When tetragonal BiNbO$_{4}$ in I4$_{1}$/amd, no. 141 is calculated with PET-MAD-S 1.6 (machine-learned potential), the shear modulus (Hill average) is 34.79 GPa, the Young's modulus (Hill average) is 94.74 GPa, the elastic constant C11 is 201.2 GPa, the elastic constant C12 is 46.61 GPa, the elastic constant C13 is 78.98 GPa and the elastic constant C33 is 223.6 GPa.
We ran GFN1-xTB (tight binding) on tetragonal ordered AlAs$_{0.8}$P$_{0.2}$ in I$\bar{4}$, no. 82 and found that its shear modulus (Hill average) is 30.12 GPa, its Young's modulus (Hill average) is 78.73 GPa, its elastic constant C11 is 101.1 GPa, its elastic constant C12 is 47.42 GPa, its elastic constant C13 is 55.35 GPa and its elastic constant C33 is 93.60 GPa.